Computed values

## La2TiMoN4 (P-6m2)
PET-MAD-S 1.6 (machine-learned potential) results
remark: without LO-TO splitting
highest phonon wavenumber at q = 0 (without LO–TO splitting): 701 cm-1

## rutile GeO2 (P42/mnm)
DFT (PBE) results
formation energy: -1.58 eV/atom
experimental value: formation enthalpy = -580 kJ/mol (α, tetragonal)